Simulation summary

Calculations on the Ag-La-Y compound AgLaY (Cmcm) with DFT-PBEsol yield a resistivity at 300 K of 58.3 μΩ cm. With DFT-r2SCAN, we obtain for MgFeF₆ (magnesium iron fluoride) (R3̄) (under biaxial strain of +1.6% in the (0001) plane) (remark: doubtful: two programs disagree under PBEsol) a volume of 12.4 Å³ per atom. With DFT-HSE06, we obtain for the In-Sn-Bi compound InSnBi (F4̄3m) a formation energy of 0.14 eV per atom. Calculations on half-Heusler PdYSb (under biaxial strain of -1.2% in the (001) plane) with DFT-r2SCAN yield a volume of 23.4 Å³ per atom.